[r²SCAN on r²SCAN+rVV10 geometries] bare Ta(110), Si atom (in C3H9Si; bonded to 3 C, and to 3 Ta of the surface) of reacted SiMe3Cl (split into C3H9Si (on Ta) and Cl (on Ta)), coverage 0.81 per nm² (remark: other products may be lower): ground-state Bader charge of Si = 1.54 e, atoms-in-molecules (AIM) charge on Si with the core vacancy present and its charge counted = 0.76 e, adsorbate's uptake of Bader electrons in response to core ionisation (overstates the charge transfer) = 0.81